At the PET-MAD-S 1.6 (machine-learned potential) level, Ti4ZrMo3C4 [R3m] shows a volume per atom of 13.2 Å^3/atom.
At the HSE06 level, Al4CdAs4Se [R3m, #160] (keeping the CdAl4As4S lattice) shows a calculated band gap E_g of 2.23 eV.
At the rVV10 level, Pt3TeS2Se3 [Cm] (-1% uniaxial strain along [010]) shows an average DOS within approximately ±0.2 eV of the Fermi level of 0.211 states/eV per atom, a strain energy per atom of 0.690 meV/atom and a σ (uniaxial, tension positive) of -1.090 GPa.
According to PET-OMat-S (machine-learned potential), MgHfPd2 [Fm-3m] has a volume per atom of 17.3 Å^3/atom.
According to r2SCAN, Fe2NiSn [F-43m] has a volume per atom of 13.4 Å^3/atom.
According to rVV10, Ti2HfS6 [P-31m, #162] ((0001) plane strained biaxially by -0.5%) has a calculated band gap E_g of 0.24 eV.
At the MACE-MPA-0 (machine-learned potential) level, Ni2Sr2Si5Ge [Amm2, #38] shows a volume per atom of 17.8 Å^3/atom.
At the r2SCAN level, TiNb2SiC4 [P3m1, #156] shows a length of lattice vector a of 3.335 Å, a length of lattice vector c of 10.74 Å, a density of 4.973 g/cm³, a mean distance to the closest neighbouring atom of 1.997 Å, a shortest Nb–neighbor distance in the first coordination shell of 2.061 Å and a d_max from Nb to its first coordination shell of 2.087 Å.
According to PBEsol+D3(BJ), SrBa2O3 [Immm, #71] has a volume per atom of 19.0 Å^3/atom.
At the PET-OMat-S (machine-learned potential) level, HgCu2SiSTe2Se [Cm, #8] (applied [001]–[010] shear of +2.4%) (remark: without LO-TO splitting) shows a top zone-centre optical mode of 440 cm⁻¹.
At the PBEsol level, Zn4TeS3 [P63mc] shows a bulk modulus K of 69 GPa.
According to LAK, IrO2 (iridium oxide) [P4_2/mnm, #136] (+3% uniaxial deformation along [001]) has an average DOS within approximately ±0.2 eV of the Fermi level of 0.523 states/eV per atom, a strain energy per atom of 14.91 meV/atom and a σ (uniaxial, tension positive) of 14.93 GPa.